Simulation summary

When the (111) face of palladium with one carbon atom incorporated substitutionally in its first atomic layer (C relaxes off the site) is calculated with RPBE on rescaled rev-vdW-DF2 geometries (remark: the same calculation in rev-vdW-DF2 missed its lab check on pure metals), the reaction energy for C substitution on the Pd site, consuming CH4(g) and producing 2 H2(g) and Pd(s) is 2.31 eV and the ΔE_seg (this site minus the equivalent site at 4.5 Å depth) is -0.42 eV.

When oxygen at an interstitial site in gallium nitride (net spin 1 μB at charge -1 and 0 μB at charge -2, in a metastable form at charge -1) is calculated with HISS (remark: one charge is never the lowest (negative U); such barriers missed their lab check, and real ones can be far lower), the classical electron trapping barrier from configuration-coordinate potential energy curves, defect charge -1 before capture is 0.04 eV, the Marcus barrier for conduction-band electron capture by the -1 charge state is 0.13 eV and the Marcus barrier for valence-band hole capture by the -2 charge state is 0.20 eV.

When an O atom (of a hydroxyl; neighbours Zn at 1.92 Å (which has 4 O), Zn at 2.01 Å (4 O), In at 2.45 Å (6 O); H at 0.988 Å; 0.99 Å from the defect) at interstitial H (charge +1; as a hydroxyl; nearest metals Zn at 2.3 Å, Zn at 2.5 Å, Ga at 2.5 Å, In at 2.9 Å and Ga at 3.0 Å) in amorphous oxide with a metal composition of In:Ga:Zn = 1:1:2 is calculated with DFT (r2SCAN) (remark: such values missed their lab check; a learned potential made the glass), the nuclear quadrupole coupling constant C_Q of ¹⁷O is -4.57 MHz and the quadrupole asymmetry parameter η is 0.60.

We ran ωB97M-V/SMD//B3LYP-D4 with no outer waters on the aqueous conversion of [ZnCl3(H2O)]⁻ (tetrahedral, singlet) to [ZnCl3(H2O)2]⁻ (trigonal bipyramidal, singlet) (balanced by liquid water) (remark: not checked against measurements) and found that its ΔG°(25 °C) is 17.4 kJ/mol.

When an O atom (neighbours Ga at 1.86 Å (which has 4 O), Zn at 1.99 Å (4 O), Zn at 1.99 Å (4 O), In at 2.24 Å (6 O)) in amorphous In-Ga-Zn oxide (In:Ga:Zn = 5:1:6) (defect-free, quenched sample 3) is calculated with HSE06 ΔSCF on r²SCAN geometries (remark: not checked against measurements; a learned potential made the glass), the E_B(O 1s) − ⟨E_B(O 1s, defect-free film)⟩ is 0.27 eV.

When the reaction AsH3(g) → AsH2* + H* (dissociative adsorption) at the two atoms of one dimer (bare Si and bare Si) on biaxially strained (−1.5%) clean Si(001)-(2×1) (2.29 nm² cell) is calculated with transition-state theory on HSE06-D3(BJ)//r²SCAN+rVV10 (remark: r2SCAN+rVV10 missed its lab check on barriers), the log rate (base 10, s⁻¹ per free site) with the gas at 1 Torr as the initial state, at 1000 °C is 4.5, the common logarithm of the rate constant in s⁻¹ for the adsorbed reactant to cross the barrier at 400 °C is 7.9, the common logarithm of the rate constant in s⁻¹ for the adsorbed reactant to cross the barrier at 600 °C is 9.0, the common logarithm of the rate constant in s⁻¹ for the adsorbed reactant to cross the barrier at 800 °C is 9.7 and the common logarithm of the rate constant in s⁻¹ for the adsorbed reactant to cross the barrier at 1000 °C is 10.2.

We ran r²SCAN+rVV10 on an inhibitor layer of 3-hexyne (bound by hexyne → C6H9* + ½ H2) on clean Pt(111) (1.67 nm² cell) (remark: this method missed its lab check on layers' densities and losses) and found that its mean reaction energy of the molecules added between 0 and 0.6 per nm² is -2.93 eV, its mean reaction energy of the molecules added between 0.6 and 1.2 per nm² is -2.78 eV, its mean reaction energy of the molecules added between 1.2 and 1.8 per nm² is -2.52 eV, its mean reaction energy of the molecules added between 1.8 and 2.4 per nm² is -2.21 eV, its mean reaction energy of the molecules added between 2.4 and 3 per nm² is -1.28 eV and its mean reaction energy of the molecules added between 3 and 3.6 per nm² is 0.32 eV.

We ran r²SCAN with HSE06 band edges on Ag on Ge's site in GeSi3 (P-4m2) (an ordered alloy) (remark: a further charge may be stable; this method missed its lab check) and found that its most positive stable charge is 0.00 e and its lowest value of q among the stable charge states is -1 e.

When a nitrogen dopant on an oxygen site adjacent to lithium at an interstitial site in alpha-quartz silica (P3221, trigonal) (charge +1, C1 symmetry, local vibrational mode: the only one, in a phonon gap) is calculated with RPBE at r²SCAN's lattice (remark: its lab check passed, but had no case like this), the harmonic wavenumber is 964 1/cm.

We ran RPBE on rescaled rev-vdW-DF2 geometries on the (111) face of aluminum with one cobalt atom incorporated substitutionally in its first atomic layer (remark: the same calculation in rev-vdW-DF2 missed its lab check on pure metals; a lower magnetic state may have been missed) and found that its E_sub (Co replacing Al, vs. solid Al and FM solid Co) is -0.28 eV.

We ran r²SCAN+rVV10 on an O vacancy near the interface of amorphous HfO2 on one-layer WS2 (4.2 Å into the amorphous HfO2 from interface 1, at a site bonded to 3 Hf, Fermi level at the VBM of monolayer WS2, against O2 molecules) (remark: one site in one model; not checked against measurements) and found that its ΔH_f (q = +1) is 4.39 eV and its ΔH_f (q = 0) is 6.40 eV.

When gaseous Hf(SiH3)Cl3 (name: trichloro(silyl)hafnium) is calculated with binary-encounter-Bethe (BEB) theory on Hartree-Fock orbitals with an ωB97M-V threshold (remark: not checked against measurements; Hartree-Fock's electronic state may differ from DFT's), the total ionisation cross section σ_ion for 10 eV electrons is 0.0348 Å², the total ionisation cross section σ_ion for 12 eV electrons is 0.416 Å², the total ionisation cross section σ_ion for 15 eV electrons is 2.00 Å², the total ionisation cross section σ_ion for 20 eV electrons is 6.44 Å², the total ionisation cross section σ_ion for 30 eV electrons is 12.1 Å² and the total ionisation cross section σ_ion for 50 eV electrons is 16.2 Å².

We ran TASK on r²SCAN geometries on bulk GaAs (F-43m) in which 1.56% of the arsenic sites are occupied by silicon (impurity density 3.4×10²⁰ cm⁻³) (periodic array of neutral dopants, at the undoped r2SCAN lattice, no spin-orbit coupling) (remark: not checked against measurements) and found that its calculated E_g (undoped host) is 1.543 eV.

We ran r²SCAN+rVV10 on rescaled rev-vdW-DF2 geometries on a single Mn_Mo defect on a site 0.7 Å under the stepped (321) surface of Mo (remark: the same calculation in rev-vdW-DF2 missed its lab check on pure metals) and found that its E_f(Mn_Mo) referenced to a free Mn atom and solid Mo is -3.55 eV.

We ran rev-vdW-DF2 on r²SCAN+rVV10 geometries on one Kr atom in fluorinated silica glass (SiOF) at 7 at.% F (simulated as Si36F8O68) (at one cell's bottleneck, centred 2.34 Å from the nearest atom of the undisturbed glass, closest contact Kr to F 2.87 Å) (remark: not checked against measurements; the glass is a bond-switching model) and found that its activation energy for permeation, from the gas phase to the top of the easiest path through the glass is 0.64 eV and its diffusion barrier (highest point on the lowest-barrier path through the glass, relative to the lowest-energy site) is 0.91 eV.

We ran transition-state theory on optB88-vdW//r²SCAN+rVV10 on hexamethyldisilazane adsorbed on clean W(110) (1.13 nm² cell, gas at 10 Pa) (remark: not checked against measurements) and found that its log10 θ_eq of the intact molecule at 250 °C, neglecting reactions is -8.1.

We ran RPBE on rescaled r²SCAN geometries on cleavage on the (210) plane of cubic titanium nitride (Fm-3m, cubic) (cut between atomic planes 0.95 Å apart, with Ti and N outermost on both sides) (remark: not checked against measurements; may be of another magnetic state) and found that its work of cleavage into two relaxed (1×1) surfaces is 3.42 J m⁻², its unrelaxed cleavage energy (total for both faces) is 4.57 J m⁻² and its peak cohesive stress in unrelaxed cleavage, approximated by the stress at r2SCAN's peak-stress opening is 34.9 GPa.

We ran DFT (r2SCAN) on the (101) twin boundary in monoclinic HfO2 (remark: not checked against measurements) and found that its σ_GB (grain boundary energy) is 0.624 J m⁻² and its ΔV/A is 0.10 Å.

We ran DFT (r2SCAN) on an arsenic dopant on a magnesium site in magnesium oxide (charge +1) and found that its distance of the arsenic atom from its nominal lattice position is 0.00 Å.

We ran r²SCAN+rVV10 on the reaction F* + H* → HF(g) (recombinative desorption) at the two atoms of one dimer (Si-F and Ge-H) on otherwise clean Si(001)-2×1 (2.36 nm² cell) and found that its zero-point correction to the activation barrier is -0.07 eV and its zero-point correction to the reaction energy (to the separated products) is -0.04 eV.

When a free-standing (010) slab of monoclinic (P21/c) Hf0.5Zr0.5O2 with 6 cation layers (Hf and Zr in alternate planes, with 2 × (O replaced by 2 F) on each face per 27 Å² cell) is calculated with r²SCAN+rVV10 (remark: not checked against measurements; the k-mesh can miss a band edge), the ionisation energy (mean of both faces) is 9.13 eV, the mean of the top- and bottom-surface EAs is 4.70 eV and the calculated E_g (counting any surface states) is 4.43 eV.

We ran DFT (r2SCAN) on a free-standing 0.43 nm diameter [100] nanowire of cubic nickel disilicide (Fm-3m, cubic) (6 atoms per repeat, as Ni2Si4, 300 K, current along the wire) (remark: not checked against measurements; partly reconstructed from the ideal cut) and found that its ballistic electrical conductance for a chemical potential shift of -0.2 eV is 1.00 G₀, its ballistic electrical conductance for a chemical potential shift of -0.1 eV is 0.666 G₀, its ballistic electrical conductance for a chemical potential shift of +0.1 eV is 0.837 G₀ and its ballistic electrical conductance for a chemical potential shift of +0.2 eV is 1.94 G₀.

When W on Nb's site in amorphous NbN (mean over sites) is calculated with DFT (r2SCAN) (remark: not checked against measurements; a learned potential made the glass), the substitution energy with bulk W and bulk Nb as reference states is 1.79 eV.

When a single C adatom on clean TiC(100) is calculated with rev-vdW-DF2 (remark: the same calculation in r2SCAN+rVV10 missed its lab check on barriers), the hopping diffusion barrier E_hop along the lowest-barrier direction is 1.219 eV.